DFT results

SG4 predicts that Cu2ZnGeTe4 (Ama2) has a calculated energy band gap of 0.00 eV. PET-OMat-S (machine-learned potential) predicts that intermetallic TiAgNiGa (F-43m) has a ΔHf of -0.22 eV/atom. DFT (PBEsol) gives Y2TiIrSi2 (P-4m2) (on the lattice of Y2TiCoSi2) an electronic DOS in a window of about ±0.2 eV centered on the Fermi energy of 1.053 states/eV per atom. HSE06+D3 predicts that beta-gallium(II) sulfide (P63/mmc) (uniaxial strain ∥ [11-20]: +0.75%) has a me* of 0.49 m_0. SevenNet-0+D3(BJ) (machine-learned potential) gives ordered WS1.5Se0.5 (Cm) (biaxial ε∥ = -1.2%, (100) plane) an average volume per atom of 17.6 Å³/atom. HISS gives Co2Pd2GeSi (P4mm) (remark: doubtful) an average volume per atom of 14.8 Å³/atom. r2SCAN meta-GGA gives Ga4As3Bi (P-43m) a bulk modulus B0 of 60 GPa. AK13 gives Hf2TiS4Se2 (P3m1) a me* of 0.68 m_0. r2SCAN meta-GGA predicts that the barium aluminum zirconium oxide BaAl2ZrO6 (P4/mmm) (remark: doubtful) has a hole effective mass (harmonic mean over directions) of 1.877 m_0. r2SCAN meta-GGA predicts that the cesium potassium indium fluoride CsKIn2F6 (R3) (biaxial ε∥ = +0.8%, (10-10) plane) (remark: doubtful) has a me* of 0.91 m_0. DFT (PBEsol) predicts that the barium gallium niobium oxide Ba2GaNbO6 (P4/mmm) (-2.4% strain along the [100] axis, no transverse cell relaxation) (remark: doubtful) has a hole effective mass (harmonic mean over directions) of 1.437 m_0. HSE06 hybrid DFT predicts that Cs3AlF6 (cesium hexafluoroaluminate) (I4/m) has a calculated Eg^dir of 8.466 eV. HSE06 hybrid DFT gives intermetallic NbV5 (Cmmm) a ΔHf of 0.04 eV/atom. HSEsol gives C8H9NSe (P-1) (+0.75% biaxial strain in the (001) plane) a me* of 1.30 m_0. rev-vdW-DF2 predicts that Ca3Cu2O4Cl2 (I4/mmm) (+1% biaxial strain in the (100) plane) has an electronic DOS in a window of about ±0.4 eV centered on the Fermi energy of 0.145 states/eV per atom. HSE06 hybrid DFT gives the vanadium gallium boride V2GaB (P63/mmc) (remark: without LO-TO splitting) a maximum zone-center phonon frequency (no LO-TO splitting) of 714 cm⁻¹.